DFT results

PET-MAD-S 1.6 (machine-learned potential) run on cubic aluminum arsenide, biaxially strained by +2% in the (111) plane, cell otherwise fixed finished: energy relative to the unstrained cell = 9.577 meV/atom, mean in-plane stress, positive in tension = 3.187 GPa
EAM (force field) run on Al₃Ag (space group P4/mmm, #123), biaxially strained by -3% in the (001) plane, cell otherwise fixed finished: energy relative to the unstrained cell = 21.40 meV/atom, mean in-plane stress, positive in tension = -7.346 GPa